formula, symmetry, case, functional, remark, result
InGaZnO4, P2/m, "Sn on Ga's site next to W on In's site, with its cations ordered, on the In site with 6 O neighbours at a mean 2.19 Å, net spin 1 μB at charge +3 and 2 μB at charge +2", HISS, "the same atoms are lower as another defect; the pair isn't bound at some charges; such barriers missed their lab check, and real ones can be far lower", Marcus barrier for conduction-band electron capture by the +3 charge state 0.01 eV; hole capture barrier from Marcus theory (initial charge state +2) 0.63 eV
"thermal ALD of NiSi on Ni/Si-terminated NiSi(010) (axes b < a < c) from Ni(EtCp)2, then SiH3CH3", -, "doses: 10 Pa for 2 s then 100 Pa for 10 s, with 5 s purges", a mean-field microkinetic model on r²SCAN+rVV10//rev-vdW-DF2 (worse than guessing on published processes), "this model missed its lab check; growth from the precursor alone may be false; the model has no sink for the precursor's carbon, so any that stays limits growth; no growth of NiSi, with solid SiC favoured; that may be false, as this functional puts deposition too far uphill", net growth per cycle (GPC) of Ni at 100 °C 0.00 atoms/nm²; net growth per cycle (GPC) of Si at 100 °C 0.00 atoms/nm²; net growth per cycle (GPC) of Ni at 300 °C 0.00 atoms/nm²; net growth per cycle (GPC) of Si at 300 °C 0.00 atoms/nm²; net growth per cycle (GPC) of Ni at 400 °C 0.00 atoms/nm²; net growth per cycle (GPC) of Si at 400 °C 0.00 atoms/nm²
amorphous oxide of Ga and Zn in the atomic ratio 5:1, -, "Ga atom (bonded to 5 O at 1.84 to 2.08 Å), pristine structure from quench run 7", HSE06 on r²SCAN geometries, such values missed their lab check; a learned potential made the glass, ⁷¹Ga quadrupolar coupling constant C_Q 23.3 MHz
wurtzite ZnO, -, "complex of a S-on-O substitution and a Cu-on-Zn substitution, charge +1, spin 1, about Cs symmetry, nucleus: Cu with 3 O at 1.88 to 1.90 Å and 1 S at 2.24 Å, part of the defect and with the most spin", DD-PBE0 on HSE06 geometries, "transition-metal guests' couplings missed their lab check; the orbital term is left out, and may be large", dipolar ⁶³Cu hyperfine coupling A_dip (A∥ = A_iso + 2A_dip) -43.7 MHz
hexagonal La2O3, P-3m1, "F on O's site next to Ge on La's site, in its lowest form at each charge", r2SCAN, not checked against measurements, "relaxation volume of the defect with charge 0 4.0 Å³; strain derivative of the formation energy in charge state 0 under tensile biaxial strain in the (001) plane 36 meV/%; rate of change of the formation energy with uniaxial-stress tensile strain along [100], q = 0, lowest value over orientations 7 meV/%; maximum ∂E_form/∂ε over orientations, uniaxial tension along [100] with lateral relaxation, charge state 0 7 meV/%"
monoclinic ZrO₂, P2₁/c, "complex of a Cl-on-O substitution and a C-on-O substitution, charge -2, spin 1/2, on the O site with 4 Zr at a mean 2.21 Å and the O site with 3 Zr at a mean 2.09 Å, about C1 symmetry, nucleus: Zr with 7 O at 2.06 to 2.28 Å, 3.11 Å from the atom with the most spin", HSE06, "hardly checked against measurements for such a metal; much of the isotropic part may be the PAW potential's error; the isotropic part is numerically unsure by about 3 MHz; the orbital term is left out, and may be large; the isotropic part lacks core polarization", ⁹¹Zr Fermi contact term A_iso 30.2 MHz
amorphous oxide of In and Ga in the atomic ratio 2:1, -, "Ga atom (bonded to 4 O; 2.83 Å from the defect) at interstitial H (charge +1; as a hydroxyl; nearest metals Ga at 2.4 Å, In at 2.6 Å, Ga at 2.8 Å, Ga at 2.9 Å and In at 3.0 Å)", LAK on r²SCAN geometries, such values missed their lab check; a learned potential made the glass, ⁷¹Ga quadrupolar coupling constant C_Q -15.8 MHz
the reaction AlCl2I* → AlCl2* + I* on Al-terminated NiAl(100), -, -, RPBE//rev-vdW-DF2, -, transition-state energy relative to the adsorbed reactant 0.18 eV; TS energy vs. gas-phase reactant -1.80 eV
Pt(111) (clean surface), -, "ordered monolayer of the phosphonic acid C11H26NO3P (R-PO(OH)2 → RPO3H* + ½ H2, R = 11-aminoundecyl), molecular coverage 5 nm⁻², 1 per periodic cell", rev-vdW-DF2, this kind of calculation missed its lab check; includes a rearrangement of the surface, "height of the monolayer's topmost atom above that of the uncoated surface, excluding hydrogen atoms 15.9 Å"
HfZrO4, Pc, "W on Hf's site, polar orthorhombic phase, Hf and Zr in alternate (001) planes, charge -1, spin 3/2, about C1 symmetry, nucleus: Zr with 7 O at 2.05 to 2.24 Å, 3.41 Å from the atom with the most spin", HSE06, "not checked against measurements; the sign means little, as η is near 1", e²qQ/h (⁹¹Zr) -16.3 MHz; quadrupolar asymmetry parameter ηQ 0.91
amorphous In-Ga-Zn oxide (In:Ga:Zn = 3:2:1), -, "O atom (bonded to 2 In, 1 Ga and 1 Zn at 1.87 to 2.21 Å), defect-free, quenched sample 3", r2SCAN, "such values missed their lab check; a learned potential made the glass; the sign means little, as η is near 1", ¹⁷O QCC (C_Q) -2.83 MHz; ηQ 0.98
"bare, unpassivated (1̄11) surface of the monoclinic polymorph of HfO₂", -, "surface Hf atom (bonded to 7 O, and to S of the adsorbate; 1.5 Å below the adsorbate-free surface's top heavy atom) beside reacted MeSH (split into CH3S (on Hf) and H (on O)), adsorbate coverage of 0.76 per nm²", r²SCAN on r²SCAN+rVV10 geometries, other products may be lower, "Bader effective charge of hafnium in the ground state 2.64 e; Q_Bader of Hf (final state, incl. core-hole charge) 2.75 e"
clean Si(001)-2×1, -, "band of the Si-N stretch of NH2 bonded to Si (one mode per cell) at the reacting site after the step NH3(g) → NH2* + H* (at the two atoms of one dimer (bare Si and bare Si)), 2.4 nm² cell", PBEsol, "not checked against measurements; the product may have lower forms; rough, from few k-points", IR band intensity per simulation cell (sum over both field directions parallel to the surface) 19 km/mol
protonolysis reaction NbBr₅ + (CH₃)₂NNH₂ → Nb(CH₃N(CH₃)NH)Br₄ + HBr in the gas phase, -, -, ωB97M-V//ωB97X-D3(BJ), this method missed its lab check on transition metals' reaction enthalpies, enthalpy of reaction at 298 K -49.8 kJ mol⁻¹; reaction Gibbs energy ΔrG at 100 °C and 1 bar -40.4 kJ mol⁻¹; reaction Gibbs energy ΔrG at 200 °C and 1 bar -38.1 kJ mol⁻¹; reaction Gibbs energy ΔrG at 300 °C and 1 bar -36.0 kJ mol⁻¹; reaction Gibbs energy ΔrG at 400 °C and 1 bar -34.0 kJ mol⁻¹
Co(CO)₃(ads) → Co(CO)₂(ads) + CO(ads) on CoSi₂(111) with Si termination, -, -, harmonic transition-state theory on optB88-vdW//rev-vdW-DF2, "the same calculation in rev-vdW-DF2 missed its lab check on barriers; the barrier may be far too high, as the top wasn't joined to the reactant; no saddle, as the path falls straight to the products", log₁₀ of the forward rate constant kf (s⁻¹) at 200 °C 6.1; log₁₀ of the forward rate constant kf (s⁻¹) at 300 °C 7.2; log₁₀ of the forward rate constant kf (s⁻¹) at 400 °C 8.0; log10 of the reverse reaction rate per site in s⁻¹ at unit coverages and 300 °C 0.4
wurtzite GaN, -, "complex of a Mg-on-Ga substitution and a Cd-on-Ga substitution, charge 0, spin 1, about Cs symmetry, nucleus: Ga with 4 N at 1.92 to 1.94 Å, 1.92 Å from the atom with the most spin, mean of 2 alike", DD-PBE0 on HSE06 geometries, -, e²qQ/h for ⁶⁹Ga 7.76 MHz; spin-up minus spin-down electron count in the atom's Voronoi cell -0.005 electrons
α-quartz SiO₂, P3₂21, "complex of the Cu interstitial and a Ga-on-Si substitution, charge state 0", r2SCAN, -, net Bader charge of one silicon atom located 4.1 Å from the centre of the defect 3.25 e
W substituting for Ru at the Σ3 (111)[1-10] symmetric tilt grain boundary in CsCl-type RuAl, -, 1.62 solute atoms per nm², PBEsol + Landauer transport, the same calculation in r2SCAN missed its lab check on pure metals' clean boundaries; may not be converged, change in specific resistance relative to the clean grain boundary 0.1 fΩ m²; resistance–area product (RA) 1.60 fΩ m²; mean electron reflection probability 69.0 %; Landauer conductance divided by cross-sectional area 0.4312 ×10¹⁵ S/m²
BP (F-43m) with S on 3.12% of the P sites (1.3×10²¹ cm⁻³), -, "periodic array of neutral dopants, at the undoped r2SCAN lattice, no spin-orbit coupling", LAK on r²SCAN geometries, not checked against measurements, Fermi energy above the conduction band edge for jellium doping of the pure host to the same electron density 0.297 eV
isolated neutral Lu–Pb diatomic system, -, "energies in the center-of-mass system, classical scattering by the repulsive branch of the lowest state identified", scalar-relativistic LDA, not checked against measurements, momentum transfer cross-section σmt at a collision energy of 100 eV 5.83 Å²; momentum transfer cross-section σmt at a collision energy of 300 eV 3.80 Å²; momentum transfer cross-section σmt at a collision energy of 1000 eV 2.24 Å²; momentum transfer cross-section σmt at a collision energy of 3000 eV 1.31 Å²
substitutional Mg at the Al site of the Σ5 (310)[001] symmetric tilt grain boundary in CsCl-type RhAl, -, "Al substitutional site, 1.9 Å off the boundary plane, 1 solute/0.84 nm²", r2SCAN, not checked against measurements, segregation energy relative to a substitutional site in bulk RhAl (negative = favorable segregation) 0.18 eV
rock-salt MgO, -, "Mg-site vacancy, spin magnetic moments of 1 and 0 μB in charge states -1 and -2, respectively", DD-r²SCAN, "from an extrapolated curve; such barriers missed their lab check, and real ones can be far lower", "classical h⁺ capture barrier (CCD curve crossing, q_initial = -2) 0.17 eV"
"β-Si₃N₄(0001) (NH₂: 6.0 nm⁻², NH: 6.0 nm⁻²)", -, "etch step (*N)2(*NH)Sn(NH2) + HCl(g) → (*N)2(*NH)SnCl + NH3(g) (HCl replacing NH2; Sn in place of the reacting Si atom), 1.50 nm² surface cell", transition-state theory on HSE06-D3(BJ)//r²SCAN+rVV10 with a CCSD(T) cluster correction, r2SCAN+rVV10 missed its lab check on barriers; a higher saddle may lie on the way; the saddle covers only a later part of the step, "log₁₀ k at 25 °C (barrier crossing from the start of the path, k in s⁻¹) 8.4; log₁₀ k at 250 °C (barrier crossing from the start of the path, k in s⁻¹) 10.4; log₁₀ k at 600 °C (barrier crossing from the start of the path, k in s⁻¹) 11.6"
the aqueous cleavage of the Si-N bond of Si(OH)3-NHSiH3 (a cluster model of silicon nitride) by acid hydrolysis with H3O⁺, -, "2 further explicit waters, etchant at 1 mol/L, associative path", ωB97M-V/SMD//B3LYP-D4, this method missed its lab check; ωB97M-V's Si-N barriers are far below those from measured etch rates, electronic part (gas phase) of the Gibbs activation barrier at 25 °C -69.8 kJ mol⁻¹; contribution of implicit solvation to the free energy of activation at 25 °C 41.2 kJ mol⁻¹; contribution of the zero-point energy change to the free energy of activation at 25 °C 11.4 kJ mol⁻¹; thermal enthalpy correction to ΔG‡ (excluding ZPE) at 25 °C -3.1 kJ mol⁻¹; activation entropy term −TΔS‡ at 25 °C 54.6 kJ mol⁻¹